Simulation summary

- FeCo2Ga4 [I4/mmm], neutral Co_Fe defect, supercell size: 28 atoms, reference: pure elements: r2SCAN (remark: doubtful) formation energy -0.3 eV
- Mg14NbCu [P-6m2], neutral H_i defect, 48-atom supercell: MS2 mean density of states in a window of roughly ±0.4 eV centred on E_F 0.456 states/eV per atom
- MnAlSi [I4mm]: r2SCAN lowest optical phonon frequency at Γ (imaginary shown as negative) 313.9 cm-1
- Ga5AlN6 [Pmm2], Ge_Ga defect (site 1 of 3), 1 out of 20: HSE06 substitution energy 2.5 eV
- V2MoAu [P4/mmm]: PBEsol mean density of states in a window of roughly ±0.2 eV centred on E_F 1.106 states/eV per atom, mean Fermi speed 2.711 10⁵ m/s, modulus of rigidity (Hill average) 71.56 GPa, modulus of elasticity (Hill average) 193.2 GPa, C11 313.9 GPa, C12 178.4 GPa
- Hf3CoSi3 [C2/m]: PBEsol ΔH_f -0.9 eV per atom
- Ag4GeSb3Te8 [R-3m], P_Te defect (next to 3 Ag and 3 Sb), 1 out of 16: HSE06 substitution energy 0.8 eV
- Ta2MoMn [P4/mmm], (110) surface plane, 11.0-Å-thick slab: HSEsol calculated band-gap energy 0.0 eV
- pseudowollastonite-type strontium metasilicate: GAM (remark: doubtful: it includes the strain energy of another functional's geometry) ΔH_f -2.8 eV per atom; vs lab value: formation enthalpy -390.4 kcal/mol (298 K)
- Pb3SeTe2 [P4/nmm], (001) surface plane, 18.8-Å-thick slab: r2SCAN ionization potential 4.6 eV
- Zr4NbC5 [I4/mmm]: r2SCAN mean density of states in a window of roughly ±0.4 eV centred on E_F 0.207 states/eV per atom
- In6NP4As [R3], S_P defect (site 2 of 2), 1 out of 8: PBEsol substitution energy -0.3 eV
- Ca2HfIr3 [P63/mmc], neutral Hf vacancy, 36-atom cell: vdW-DF-cx mean density of states in a window of roughly ±0.4 eV centred on E_F 0.678 states/eV per atom
- TaTiSi [P4/mbm]: r2SCAN a-axis lattice constant 6.130 Å, cell length c 5.004 Å, theoretical density 9.074 g/cm^3, mean NN distance 2.571 Å, mean separation ⟨d⟩ between titanium and its 15 closest neighbors 2.993 Å
- Te2Se [P63mc]: LDA (remark: doubtful) direction-averaged hole mass m_h (harmonic mean) 0.296 mₑ
- Zr3Fe2Cu [P4/mmm]: r2SCAN a-axis lattice constant 3.154 Å, cell length c 9.798 Å, theoretical density 7.647 g/cm^3, mean NN distance 2.751 Å, minimum nearest-neighbour distance 2.738 Å
- AlGaGe2O7 [Cc]: LDA calculated band-gap energy 3.0 eV
- SrTa2O6 (strontium metatantalate) [C2/m], (010) surface plane, 3.9-Å-thick slab: r2SCAN+rVV10 ionization potential 7.4 eV
- WRh3 [P63/mmc], As_Rh defect, 1 out of 18: BLYP (remark: doubtful: it includes the strain energy of another functional's geometry) substitution energy 1.7 eV
- ordered Sn0.125Ge0.4375Si0.4375 [Pm], Sb_Sn defect (next to 3 Ge and 1 Si), 1 out of 4: HSE06 calculated E_gap (HOMO-LUMO) 0.000 eV
- YAlSi2 [P-3m1]: MS-B86bl mean density of states in a window of roughly ±0.4 eV centred on E_F 0.294 states/eV per atom
- YbNiGa [Pnma], (001) surface plane, 7.3-Å-thick slab: HSE06 (remark: doubtful: it includes the strain energy of another functional's geometry) surface formation energy 1.1 J m⁻²
- GaB4As5 [Imm2]: PBEsol (remark: doubtful: the gap is so narrow that the bands may be inverted) CBM effective mass 0.28 mₑ
- RhPd2In6 [P-3m1], (11-20) surface, 4.5 Å film: r2SCAN (remark: doubtful) mean density of states in a window of roughly ±0.2 eV centred on E_F 0.593 states/eV per atom